Simulation summary

[r2SCAN meta-GGA] Ti2VMoN2 (#44): volume = 11.9 Å³/atom
[GGA-PBEsol] MgLaAl2 (#123): bulk modulus = 57 GPa